Simulation summary

[r²SCAN+rVV10] Sc adatom on a free-standing 1T-ZrS2 monolayer with a nearest-neighbour S divacancy across the layer, one vacancy in the top and one in the bottom face, where it lands (remark: this method missed its lab check): distance from the sheet's mid-plane = 2.31 Å
[r²SCAN+rVV10] one He atom on free-standing graphene with a four-atom hole (one C and its three neighbours), in its physisorption well: distance from the midplane of the sheet = 2.55 Å, distance to the defect center projected onto the sheet plane = 0.03 Å, Bader effective charge of He = -0.01 e, nearest-neighbor distance from guest He to sheet C = 3.39 Å, max. atomic displacement (sheet) = 0.00 Å, net magnetic moment = 1 Bohr magnetons
[r²SCAN+rVV10] one N atom on free-standing graphene with a divacancy rebuilt as three pentagons and three heptagons, where it lands (remark: bonds of the sheet break open): distance from the midplane of the sheet = 0.58 Å, Bader effective charge of N = -1.38 e, on-site magnetic moment of N within the PAW radius = 0.00 Bohr magnetons, nearest-neighbor distance from guest N to sheet C = 1.30 Å, max. atomic displacement (sheet) = 0.67 Å, net magnetic moment = 0.00 Bohr magnetons
[r²SCAN+rVV10] Re adatom on a free-standing 1T-PtS2 monolayer with a nearest-neighbour S divacancy across the layer, one vacancy in the top and one in the bottom face, where it lands (remark: this method missed its lab check): distance from the sheet's mid-plane = 1.40 Å
[r²SCAN+rVV10] single Se atom on a pristine freestanding 1H-MoS2 monolayer, at the transition state for passing through (remark: bonds of the sheet break open; the guest pulls one of the sheet's atoms from its place): distance from the midplane of the sheet = 0.00 Å, Bader effective charge of Se = -0.16 e, on-site magnetic moment of Se within the PAW radius = 0.00 Bohr magnetons, nearest-neighbor distance from guest Se to sheet Mo = 2.33 Å, nearest-neighbor distance from guest Se to sheet S = 2.35 Å, max. atomic displacement (sheet) = 0.91 Å
[r²SCAN+rVV10] single Pb atom on freestanding 1H-phase MoSe2 monolayer with both Se atoms removed from each of two neighbouring columns, at the transition state for passing through: distance from the sheet's mid-plane = 0.88 Å, QB(Pb) = -0.05 e, Hirshfeld atomic spin moment, Pb = 0.01 Bohr magnetons, total spin magnetic moment = 0.0 Bohr magnetons, nearest-neighbor Pb–Mo distance = 2.60 Å, deformation energy, E_def, of the 2D sheet = 2.80 eV
[r²SCAN+rVV10] one Xe atom on free-standing monolayer 1H-MoS2 with a hole of one ring (three Mo and three S columns), in its physisorption well: distance from the midplane of the sheet = 0.06 Å, distance to the defect center projected onto the sheet plane = 0.01 Å, Bader effective charge of Xe = 0.00 e, nearest-neighbor distance from guest Xe to sheet Mo = 3.63 Å, max. atomic displacement (sheet) = 0.04 Å, net magnetic moment = 0.00 Bohr magnetons
[r²SCAN+rVV10] one Hf atom on free-standing monolayer 1H-WSe2 with a vacancy of one W and all its six Se neighbours, where it lands (remark: this method missed its lab check): distance from the sheet's mid-plane = 0.63 Å
[r²SCAN+rVV10] single S atom on free-standing 1L h-BN with a single B vacancy rimmed by 3 substitutional O atoms, at the transition state for passing through (remark: bonds of the sheet break open): distance from the midplane of the sheet = 0.63 Å, Bader effective charge of S = -0.17 e, on-site magnetic moment of S within the PAW radius = 0.00 Bohr magnetons, nearest-neighbor distance from guest S to sheet O = 1.71 Å, nearest-neighbor distance from guest S to sheet B = 1.79 Å, max. atomic displacement (sheet) = 1.46 Å
[r²SCAN+rVV10] one Cd atom on a free-standing 1H-MoTe2 sheet with an isolated Mo vacancy, where it lands (remark: this method missed its lab check): distance from the sheet's mid-plane = 4.04 Å
[r²SCAN+rVV10] one Br atom on free-standing pristine monolayer 1H-WSe2, at the transition state for passing through (remark: bonds of the sheet break open; new bonds form within the sheet): distance from the midplane of the sheet = 1.30 Å, Bader effective charge of Br = -0.37 e, on-site magnetic moment of Br within the PAW radius = 0.10 Bohr magnetons, nearest-neighbor distance from guest Br to sheet Se = 2.48 Å, nearest-neighbor distance from guest Br to sheet W = 2.57 Å, max. atomic displacement (sheet) = 1.49 Å
[r²SCAN+rVV10] single O atom on a pristine freestanding 1H-WSe2 monolayer, at its deepest site (remark: a lower site may be missing): distance from the midplane of the sheet = 0.00 Å, Bader effective charge of O = -1.17 e, on-site magnetic moment of O within the PAW radius = 0.00 Bohr magnetons, nearest-neighbor distance from guest O to sheet W = 1.99 Å, max. atomic displacement (sheet) = 0.13 Å, net magnetic moment = 0.00 Bohr magnetons